* adsorbate-free Ta(110), C atom (in CH3In; bonded to 3 H and In) of reacted InMe3 (split into CH3In (on Ta) and 2 × CH3 (on Ta)), at a coverage of 0.81/nm²: PBEsol ΔSCF on r2SCAN+rVV10 geometries (remark: its lab check passed, but had no case like this; other products may be lower; a charge-transfer final state, so the main line may lie higher) C 1s binding energy (referenced to the Fermi level, calibrated to one measured line) 283.76 eV
* clean (-111) face of ZrO2 in the monoclinic phase, C atom (bonded to 3 H and C; one of 4 alike) of intact adsorbed SiH3(NiPr2), at a coverage of 0.75/nm²: HSE06 ΔSCF on r2SCAN+rVV10 geometries (remark: its lab check passed, but had no case like this) C 1s core ionization energy (relative to the vacuum level of the surface with no adsorbate, calibrated using one experimental peak) 289.52 eV
* hydroxylated α-Al2O3(0001) slab carrying 15.3 bridging OH groups per square nanometer of surface, C atom (in a molecule with no bond to the surface; bonded to O and 3 C; one of 4 alike) of intact adsorbed Hf(OtBu)4, at a coverage of 0.73/nm²: r2SCAN ΔSCF on r2SCAN+rVV10 geometries (remark: its lab check passed, but had no case like this) C 1s core ionization energy (relative to the vacuum level of the surface with no adsorbate, calibrated using one experimental peak) 291.12 eV
* hydroxylated m-HfO2(-111) surface with terminal OH, bridging OH and H2O coverages of 2.3, 2.3 and 2.3 nm⁻², C atom (bonded to 3 H and C; C-C 1.48 Å) of intact adsorbed acetylacetone (enol), at a coverage of 0.76/nm²: PBEsol ΔSCF on r2SCAN+rVV10 geometries (remark: its lab check passed, but had no case like this; at best metastable, as a reacted form is lower) C 1s core ionization energy (relative to the vacuum level of the surface with no adsorbate, calibrated using one experimental peak) 291.36 eV
* bare Mo(110), C atom (bonded to 3 H and C) of intact adsorbed HNEtMe, coverage 0.89 per nm²: RPBE ΔSCF on r2SCAN+rVV10 geometries (remark: its lab check passed, but had no case like this) C 1s binding energy (referenced to the Fermi level, calibrated to one measured line) 285.00 eV
* adsorbate-free W(110), C atom (bonded to 2 H, C and S) of intact adsorbed BuSH, at a coverage of 0.88/nm²: PBEsol ΔSCF on r2SCAN+rVV10 geometries (remark: its lab check passed, but had no case like this; at best metastable, as a reacted form is lower) C 1s binding energy (referenced to the Fermi level, calibrated to one measured line) 285.02 eV
* (0001)-oriented β-Si3N4 with surface concentrations of 6.0 × 10¹⁴ NH2/cm² and 6.0 × 10¹⁴ NH/cm², C atom (in a molecule with no bond to the surface; bonded to N and 3 C; one of 2 alike) of intact adsorbed Mo(NtBu)2(NMe2)2, at a coverage of 0.67/nm²: r2SCAN ΔSCF on r2SCAN+rVV10 geometries (remark: its lab check passed, but had no case like this) C 1s core ionization energy (relative to the vacuum level of the surface with no adsorbate, calibrated using one experimental peak) 290.62 eV
* Ru(0001) slab with H adatoms in threefold fcc sites at full monolayer coverage, C atom (in C8H21HfO4; bonded to 2 H, O and C; C-O 1.41 Å, C-C 1.52 Å; one of 3 alike) of reacted Hf(OEt)4 (turned into C8H21HfO4 (with H from the slab, on Ru)), at a coverage of 0.63/nm²: RPBE ΔSCF on r2SCAN+rVV10 geometries (remark: its lab check passed, but had no case like this; other products may be lower) C 1s binding energy (referenced to the Fermi level, calibrated to one measured line) 286.01 eV
* hydroxylated anatase TiO2(001) at a terminal OH coverage of 4.7 nm⁻², C atom (bonded to 2 H and 2 C) of intact adsorbed EtCOOH, at a coverage of 0.78/nm²: PBEsol ΔSCF on r2SCAN+rVV10 geometries (remark: the real surface's full reconstruction is left out) C 1s core ionization energy (relative to the vacuum level of the surface with no adsorbate, calibrated using one experimental peak) 290.86 eV
* adsorbate-free Ir(111), C atom (bonded to 2 H, N and C; one of 6 alike) of intact adsorbed Ta(NtBu)(NEt2)3, at a coverage of 0.63/nm²: r2SCAN ΔSCF on r2SCAN+rVV10 geometries (remark: its lab check passed, but had no case like this) C 1s binding energy (referenced to the Fermi level, calibrated to one measured line) 284.86 eV
* α-cristobalite SiO2(101) surface with 4.9 single silanol groups per nm², C atom (in C7H9O3Ru; bonded to 3 C and Ru) of the adsorbed product of the step O-Ru(EtCp)* + O3 → O-Ru(EtCpO3)* (earlier: Ru(EtCp)(dmpd) binds at O-H and loses dmpd as Hdmpd; dmpd = 2,4-dimethylpentadienyl), at a coverage of 0.61/nm²: PBEsol ΔSCF on r2SCAN+rVV10 geometries (remark: its lab check passed, but had no case like this; the product may have lower forms) C 1s core ionization energy (relative to the vacuum level of the surface with no adsorbate, calibrated using one experimental peak) 290.29 eV
* bare TiN(100) surface, C atom (in C10H24N3W; bonded to N and 3 C; one of 2 alike) of the adsorbed product of the step W(NtBu)2(NMe2)2 → W(NtBu)2(NMe2)* + NMe2*, at a coverage of 0.86/nm²: RPBE ΔSCF on r2SCAN+rVV10 geometries (remark: its lab check passed, but had no case like this; the product may have lower forms; the hole is probably overscreened in this small cell; a charge-transfer final state, so the main line may lie higher) C 1s binding energy (referenced to the Fermi level, calibrated to one measured line) 286.77 eV
* bare (11-20) face of 4H-SiC, surface C atom (bonded to H and 3 Si; level with the adsorbate-free surface's top heavy atom) beside reacted acetylacetone (enol) (split into C5H7O2 (on C and Si) and H (on C)), at a coverage of 0.93/nm²: HSE06 ΔSCF on r2SCAN+rVV10 geometries (remark: other products may be lower) C 1s core ionization energy (relative to the vacuum level of the surface with no adsorbate, calibrated using one experimental peak) 288.63 eV, C 1s binding energy shift relative to the substrate peak 0.74 eV
* Si0.5Ge0.5(100)-(2×1) slab whose dimer atoms each carry one Cl, C atom (in C4H10Al; bonded to 3 H and C; one of 2 alike) of reacted AlEt3 (split into C4H10AlCl (with Cl from the slab, with no bond to the surface) and C2H5 (on Si)), at a coverage of 0.82/nm²: PBEsol ΔSCF on r2SCAN+rVV10 geometries (remark: its lab check passed, but had no case like this; one random arrangement of the alloy; other products may be lower) C 1s core ionization energy (relative to the vacuum level of the surface with no adsorbate, calibrated using one experimental peak) 289.18 eV
* bare GaN(10-10), C atom (in C3H7O; bonded to 3 H and C; C-C 1.53 Å) of reacted iPrOH (split into C3H7O (on Ga) and H (on N)), coverage 1.01 per nm²: r2SCAN ΔSCF on r2SCAN+rVV10 geometries (remark: its lab check passed, but had no case like this; other products may be lower) C 1s core ionization energy (relative to the vacuum level of the surface with no adsorbate, calibrated using one experimental peak) 289.31 eV
* bare AlN(10-10) surface, C atom (bonded to O and Co) of intact adsorbed CoCp(CO)2, at a coverage of 1.08/nm²: r2SCAN ΔSCF on r2SCAN+rVV10 geometries (remark: its lab check passed, but had no case like this; less sure, as electrons probably drifted into a level that the hole pulls down) C 1s core ionization energy (relative to the vacuum level of the surface with no adsorbate, calibrated using one experimental peak) 291.96 eV